According to HSE06 + one-dimensional multiphonon theory, the (S_N + V_Ga) complex in wurtzite GaN (net spin 2 μB at charge 0 and 1 μB at charge -1) (remark: from an extrapolated curve; other routes probably dominate; such values missed their lab check badly, and real capture can be far faster) has a direct multiphonon capture cross-section at 300 K (hole capture at charge -1) of 1.3e-18 cm², a direct multiphonon capture cross-section at 150 K (hole capture at charge -1) of 9.4e-19 cm², a direct multiphonon capture cross-section at 450 K (hole capture at charge -1) of 2.9e-18 cm², a direct multiphonon capture coefficient at 300 K (hole capture at charge -1) of 1.3e-11 cm³/s and an activation energy of the capture cross-section near 300 K (hole capture at charge -1) of 0.04 eV.
According to HSE06 + one-dimensional multiphonon theory, interstitial C next to interstitial O in 4H-SiC (P63mc) (net spin 0 μB at charge +2 and 1 μB at charge +1) (remark: other routes probably dominate; such values missed their lab check badly, and real capture can be far faster) has a direct multiphonon capture cross-section at 300 K (electron capture at charge +2) of 2e-22 cm², a direct multiphonon capture cross-section at 150 K (electron capture at charge +2) of 2.3e-22 cm², a direct multiphonon capture cross-section at 450 K (electron capture at charge +2) of 3.6e-22 cm², a direct multiphonon capture coefficient at 300 K (electron capture at charge +2) of 3.9e-15 cm³/s and an activation energy of the capture cross-section near 300 K (electron capture at charge +2) of 0.02 eV.
According to HISS + one-dimensional multiphonon theory with HSE06 coupling, a P_i center in zinc-blende InP (net spin 0 μB at charge +3 and 1 μB at charge +2) (remark: one charge is never the lowest (negative U); one vibration describes it poorly; such values missed their lab check badly, and real capture can be far faster) has a direct multiphonon capture cross-section at 300 K (hole capture at charge +2) of 1.8e-17 cm².
According to HISS + one-dimensional multiphonon theory with HSE06 coupling, the (W_In + O_i) complex in monoclinic InGaZnO4 (indium gallium zinc oxide) (P2/m) (with its cations ordered, on the In site with 6 O neighbours at a mean 2.19 Å, net spin 1 μB at charge +2 and 0 μB at charge +1, in a metastable form at charge +1) (remark: one charge is never the lowest (negative U); other routes probably dominate; such values missed their lab check badly, and real capture can be far faster) has a direct multiphonon capture cross-section at 300 K (electron capture at charge +2) of 4.1e-17 cm².
According to r²SCAN + one-dimensional multiphonon theory with HSE06 coupling, W on Hf's site next to a vacancy of O in monoclinic HfO2 (P21/c) (on the O site with 4 Hf neighbours at a mean 2.20 Å, net spin 2 μB at charge +2 and 1 μB at charge +1, in a metastable form at charge +2) (remark: the host also self-traps holes; such values missed their lab check badly, and real capture can be far faster) has a direct multiphonon capture cross-section at 300 K (hole capture at charge +1) of 1.4e-23 cm².
According to DD-r²SCAN + one-dimensional multiphonon theory with HSE06 coupling, a Cr_Ti center in rutile (O2Ti) (net spin 2 μB at charge 0 and 3 μB at charge -1) (remark: depends on the cell's size; the host also self-traps holes; from an extrapolated curve; near or past the s-wave limit, so it only shows fast capture; such values missed their lab check badly, and real capture can be far faster) has a direct multiphonon capture cross-section at 300 K (hole capture at charge -1) of 3.4e-14 cm².
According to HSE06 + one-dimensional multiphonon theory, the (F_i + H_i) complex in bixbyite In2O3 (net spin 1 μB at charge +1 and 0 μB at charge 0) (remark: other routes probably dominate; such values missed their lab check badly, and real capture can be far faster) has a direct multiphonon capture cross-section at 300 K (electron capture at charge +1) of 6.8e-19 cm², a direct multiphonon capture cross-section at 150 K (electron capture at charge +1) of 3.2e-20 cm², a direct multiphonon capture cross-section at 450 K (electron capture at charge +1) of 4.5e-18 cm², a direct multiphonon capture coefficient at 300 K (electron capture at charge +1) of 1.7e-11 cm³/s and an activation energy of the capture cross-section near 300 K (electron capture at charge +1) of 0.13 eV.
At the r²SCAN + one-dimensional multiphonon theory with HSE06 coupling level, a Ta_Ga center in zinc-blende AsGa (F-43m) (net spin 1 μB at charge +1 and 2 μB at charge 0) (remark: from an extrapolated curve; other routes probably dominate; such values missed their lab check badly, and real capture can be far faster) shows a direct multiphonon capture cross-section at 300 K (hole capture at charge 0) of 3.2e-20 cm².
At the DD-r²SCAN + one-dimensional multiphonon theory with HSE06 coupling level, a Mn_Hf center in tetragonal HfO4Si (I4_1/amd) (net spin 5 μB at charge +2 and 4 μB at charge +1) (remark: the spin is unsure; one vibration describes it poorly; the carrier changes its orbital on the way; from an extrapolated curve; such values missed their lab check badly, and real capture can be far faster) shows a direct multiphonon capture cross-section at 300 K (hole capture at charge +1) of 4.5e-20 cm².
At the r²SCAN + one-dimensional multiphonon theory with HSE06 coupling level, an Ir_Zn center in wurtzite OZn (net spin 0 μB at charge +3 and 1 μB at charge +2) (remark: one charge would lose its carrier to a band; from an extrapolated curve; other routes probably dominate; such values missed their lab check badly, and real capture can be far faster) shows a direct multiphonon capture cross-section at 300 K (electron capture at charge +3) of 8.8e-16 cm².
According to r²SCAN + one-dimensional multiphonon theory with HSE06 coupling, the (Al_Ga + V_O) complex in β-Ga2O3 (on the Ga site with 6 O neighbours at a mean 2.00 Å and the O site with 4 Ga neighbours at a mean 2.01 Å, net spin 0 μB at charge +2 and 1 μB at charge +1, in a metastable form at charge +1) (remark: one charge is never the lowest (negative U); it has rearranged away from the named sites; the pair isn't bound at some charges; from an extrapolated curve; near or past the s-wave limit, so it only shows fast capture; such values missed their lab check badly, and real capture can be far faster) has a direct multiphonon capture cross-section at 300 K (electron capture at charge +2) of 5.5e-14 cm².
According to HSE06 + one-dimensional multiphonon theory, Bi on Si's site next to Se on Si's site in diamond cubic Si (Fd-3m) (net spin 0 μB at charge +1 and 1 μB at charge 0) (remark: it has rearranged away from the named sites; from an extrapolated curve; other routes probably dominate; such values missed their lab check badly, and real capture can be far faster) has a direct multiphonon capture cross-section at 300 K (electron capture at charge +1) of 2.7e-14 cm², a direct multiphonon capture cross-section at 150 K (electron capture at charge +1) of 2.8e-14 cm², a direct multiphonon capture cross-section at 450 K (electron capture at charge +1) of 2.5e-14 cm², a direct multiphonon capture coefficient at 300 K (electron capture at charge +1) of 5.6e-07 cm³/s and an activation energy of the capture cross-section near 300 K (electron capture at charge +1) of 0.00 eV.